DFT results

At the LDA level, CN3Zr4 (space group Cmmm) shows an average DOS within approximately ±0.2 eV of the Fermi level of 0.290 states/eV per atom.
At the WC level, kappa-AlCCo3 shows a volume of 10.1 Å3/atom.
According to PET-OMat-S (machine-learned potential), C6Nb2TaTi3 (space group P-6m2) has a volume of 11.9 Å3/atom.
At the r²SCAN level, As2MgPt (space group R3m) shows an average DOS within approximately ±0.2 eV of the Fermi level of 0.537 states/eV per atom and a Fermi-surface average of vF of 4.742 10⁵ m/s.
According to MACE-MPA-0 (machine-learned potential), yttrium chromite (space group Pnma) (under biaxial strain of -1.5% in the (001) plane) (remark: not the ground state) has a strain energy per atom of 5.244 meV atom⁻¹ and a mean in-plane stress σ∥ (positive = tensile) of -4.958 GPa.
At the PET-OMat-S (machine-learned potential) level, FeGa4La2Ni (space group Amm2) (under biaxial strain of +3.6% in the (001) plane) shows a strain energy per atom of 19.38 meV atom⁻¹ and a mean in-plane stress σ∥ (positive = tensile) of 4.141 GPa.
At the GGA-PBEsol level, an isolated sheet of Ga2GeTe4 shows an average DOS within approximately ±0.2 eV of the Fermi level of 0.260 states/eV per atom.
At the PET-OMat-S (machine-learned potential) level, S5Se2Sn4Te (space group Cm) shows a formation energy from the elements of -0.33 eV atom⁻¹.